Simulation summary

We ran HSE on YPtZnAl2 (I4mm) (remark: doubtful: it includes the strain energy of another functional's geometry) and found that its energy of formation is -0.86 eV/atom.
We ran r2SCAN+D3(BJ) on a neutral Si monovacancy in stishovite (silicon(IV) oxide) (P42/mnm, tetragonal) (periodic cell with 24 atoms) (remark: doubtful: the moment doesn't fit the electron count, so bands are partly filled on this k-mesh) and found that its net spin moment of the cell is 3.879 μB and its largest spin moment on one atom is 0.519 μB.
When the (11-20) face of silver gallium ditelluride (AgGaTe2) (R3m, rhombohedral) (6.7 Å thick film) is calculated with HISS+SOC, the computed smallest direct gap is 1.180 eV. In the lab, bulk AgGaTe2 (chalcopyrite, I-42d) shows a band gap of 1.32 eV (direct).
We ran PET-OMat-S (machine-learned potential) on the K2PuCl6 (110) surface (C2/m, monoclinic) (11.7 Å thick film) (remark: doubtful: the cells may differ in a second way, such as a distortion that only some of them made, so their differences needn't come from the stated change) and found that its surface energy is 0.02 J/m2.
We ran GGA-PBEsol on Na replacing In in rock salt indium monoarsenide (Fm-3m, cubic) (1 out of 16) and found that its density of states within about 0.4 eV of the Fermi level is 0.541 states/eV per atom.
We ran WC on Co9Ag7 (P3m1, trigonal) and found that its density of states within about 0.4 eV of the Fermi level is 0.850 states/eV per atom, its spin polarisation near the Fermi level is -61.17 % and its largest spin moment on one atom is 1.773 μB.
We ran DFT-LDA on the Ca2ZnN2 (100) surface (I4/mmm, tetragonal) (7.1 Å thick film) and found that its surface energy is 1.47 J/m2.
When a 2D sheet of AsSe2 is calculated with mBEEF, the electron affinity is 4.20 eV.
We ran HSE on the Au3Ag2Sn2 (001) surface (C2/m, monoclinic) (12.7 Å thick film) and found that its computed band gap is 0.00 eV.
When a neutral native Ge interstitial in Cd4SnGeO8 (C2/m, monoclinic) (periodic cell with 28 atoms) is calculated with r²SCAN, the largest shift of a host atom is 1.800 Å.
We ran GGA-PBEsol on Sc2GaAlO6 (R-3, rhombohedral) and found that its density is 4.595 g/cm³, its mean distance to the nearest neighbour is 1.943 Å, its lattice constant a is 5.189 Å, its lattice constant c is 13.14 Å and its mean distance from Sc to its 3 nearest neighbours is 2.041 Å.
We ran r²SCAN on a neutral Nb vacancy in Nb2CSb (R-3m) (28-atom cell) and found that its density of states within about 0.4 eV of the Fermi level is 0.523 states/eV per atom.
We ran GGA-PBEsol on ZrCrGe (P-62m, hexagonal) and found that its density of states within about 0.2 eV of the Fermi level is 0.449 states/eV per atom, its spin polarisation near the Fermi level is 13.96 %, its shear modulus (Hill average) is 88.89 GPa, its Young's modulus (Hill average) is 222.5 GPa, its elastic constant C11 is 274.1 GPa and its elastic constant C12 is 90.20 GPa.
When the RhSn2 (101) surface (I4/mcm, tetragonal) (10.6 Å thick film) is calculated with BEEF-vdW, the work function is 4.53 eV.
When the LaScAl2 (110) surface (P4/mmm, tetragonal) (12.5 Å thick film) is calculated with r2SCAN+SOC, the density of states within about 0.2 eV of the Fermi level is 0.655 states/eV per atom.
We ran r²SCAN on Ru5Pt3 (Cmm2, orthorhombic) and found that its lattice constant a is 5.474 Å, its lattice constant b is 8.743 Å and its lattice constant c is 4.734 Å.